Crystal  Symmetry  System  Theory  Remark  Result
Ru2Al3  I4/mmm  Mn incorporated on the Ru sublattice (Mn_Ru)  r²SCAN  not checked against measurements  heat of solution of manganese (references: bulk Mn and bulk Ru) 0.87 eV
the intermediate in the aqueous cleavage of the Mo-N bond of MoO2(OH)-NHMoO2OH (a cluster model of the oxidised surface of a nitride of Mo) by HF  -  3 further explicit waters, etchant at 1 mol/L, a path on which the metal first binds the new group; at this point: with the bond whole and a new group other than water on the metal  B3LYP-D4/C-PCM  -  interatomic distance r(Mo-N) for the bond to the departing group 2.182 angstrom; new Mo–F bond length 1.902 angstrom; ∠(new bond, bond to LG) 154 deg
amorphous HfO2 with 6.7 OH per nm²  -  surface O atom (bonded to Hf, and to Ge of the adsorbate; accepting an H bond from O; level with the adsorbate-free surface's top heavy atom) beside reacted GeCl4 (split into Cl3Ge (on O) and Cl (on Hf)), coverage 0.84 per nm²  HSE06 ΔSCF on r²SCAN+rVV10 geometries  its lab check passed, but had no case like this; one small patch, and a learned potential made the glass; other products may be lower  BE(O 1s) relative to E_vac of the surface prior to adsorption (single-line experimental calibration) 535.84 eV; binding energy offset of the oxygen 1s photoemission peak from the substrate's own peak 1.49 eV
InGaZnO4 with an amorphous structure  -  reaction Ga-O + H2O → Ga-OH + H-O of one molecule with one Ga-O bond, transition state, 1.84 Å bond chosen as representative, attacked GaO_4 site, leaving O bound to 2 Ga and 1 Zn at 115° and 122° to the reacting bond  r²SCAN+rVV10  a learned potential made the glass; other bonds change too; the attacked bond doesn't fully break; a higher saddle may lie on the way  QTAIM charge of the attacked Ga center 1.92 e; AIM charge on the departing oxygen atom -1.30 e; partial charge (Bader) on the molecule's O -1.30 e; QTAIM charge of the transferred H atom 0.61 e